the reaction CNH2* → NH2* + C* on Si-terminated TiSi(210) (axes b < c < a)
functional: RPBE//rev-vdW-DF2
activation energy (E_a) relative to the adsorbed reactant state: 1.69 eV

gas-phase reaction MoCpMe(CO)3 → MoCp(CO)3 + Me
functional: CCSD(T)//PBE0-D3(BJ)
BDE at 298 K: 198.7 kJ mol⁻¹

amorphous InGaZnO4 of low density (4.75 g/cm³), O atom (bonded to 1 In, 1 Ga and 2 Zn at 1.91 to 2.26 Å), defect-free, quenched sample 1
functional: r2SCAN with semicore states
remark: such values missed their lab check; a learned potential made the glass
C_Q(¹⁷O): -3.11 MHz

interstitial H at the metastable form of the Σ5 (310)[001] symmetric tilt grain boundary in θ-CuAl2, one solute atom per 0.91 nm²
functional: DFT (PBEsol)
remark: not checked against measurements; a lower structure may exist
lowest segregation energy relative to an interstitial site in bulk CuAl2 (negative = favored): -0.20 eV

P42/nmc-phase HfO2 whose cation sites are 6.25% Al and whose O sites are 1.56% vacant, the vacancies compensating the dopant, clamped to the polar phase's (001) plane at 0% biaxial strain, in its own lowest orientation, one quasi-random Hf30Al2O63 cell
functional: HSE06 on r2SCAN+rVV10 geometries
remark: not checked against measurements; the tetragonal cell is distorted, and is tetragonal only on average
highest occupied state relative to that of the polar Pca2_1 film (anion alignment): -0.08 eV
E_CBM − E_CBM(polar Pca21 film), aligned at the anions: 0.41 eV

rutile GeO2 (space group P42/mnm), vacancy of Ge, charge -2, spin 1, about Ci symmetry, nucleus: Ge with 6 O at 1.74 to 1.96 Å, 1.9 Å from the atom with the most spin, mean of 2 alike
functional: HSE06 hybrid DFT
remark: the isotropic part lacks core polarization
⁷³Ge hyperfine principal value A_1 (ordered by increasing magnitude): 5.27 MHz
⁷³Ge hyperfine principal value A_2 (ordered by magnitude): 5.39 MHz
largest-magnitude principal value of the ⁷³Ge hyperfine tensor: 5.75 MHz

gaseous AlH(OSiMe3)⁻, singlet, anion of: hydrido(trimethylsiloxo)aluminium
functional: ωB97X-D3(BJ)
zero point energy (ZPE): 3.278 eV

CF2CH2OH + F channel of gas-phase CF3CH2OH dissociation, parent molecule: 2,2,2-trifluoroethanol
functional: PBE0-D3(BJ)//ωB97X-D3(BJ)
remark: not checked against measurements
BDE(0 K): 5.26 eV

regular O atom near the interface of amorphous SiO2 on β-Ga2O3(-201), 1.2 Å into the β-Ga2O3 from interface 2, total charge +1, reaction: O-H → H on another O, sought towards the channel's middle
functional: r2SCAN meta-GGA
remark: one path at one site in one model; only H's modes are counted; not checked against measurements
zero-point vibrational energy (ZPVE) correction to the forward barrier height, with H: -0.140 eV
zero-point energy correction to the forward activation energy, with deuterium: -0.099 eV
ΔE_ZPE,rev (H): -0.137 eV
ΔZPE‡_rev (D): -0.097 eV
reaction-energy shift from zero-point motion for ¹H: -0.003 eV
ZPE(final state) − ZPE(initial state), D isotope: -0.002 eV

SiCl2⁻ + SiH3O channel of dissociative attachment to SiCl2(OSiH3) in the gas phase
functional: ωB97M-V//ωB97X-D3(BJ)
remark: not checked against measurements
minimum energy thermochemically required for the reaction at 0 K: 2.53 eV

non-crystalline Ga-Zn oxide of metal composition Ga:Zn = 5:1, Ga atom (neighbours O at 1.89, 1.90 and 1.99 Å; nearest metal Ga at 2.97 Å; 1.96 Å from the defect) with the most spin in its sphere at an O vacancy holding one H (charge 0; as H on metal; the missing O was bonded to 2 Ga and 1 Zn; nearest metals Ga at 1.9 Å, Ga at 2.0 Å, Zn at 2.3 Å, Ga at 3.2 Å and Ga at 3.3 Å)
functional: HSE06 on r2SCAN geometries
remark: a learned potential made the glass; it may ionize in a larger cell; this form is never the stable one in HSE06
s-projected atomic spin population (PAW sphere): 0.249 electrons
n_p↑ − n_p↓ within the atomic PAW sphere: 0.140 electrons
d spin density integrated over the atom's PAW sphere: -0.001 electrons

gaseous Ru(EtCp)(dmpd)⁻, rearranged, anion of: (2,4-dimethylpentadienyl)(ethylcyclopentadienyl)ruthenium (DER)
functional: ωB97M-V//ωB97X-D3(BJ)
remark: the ion is at best metastable
spin multiplicity of the lowest electronic state: 2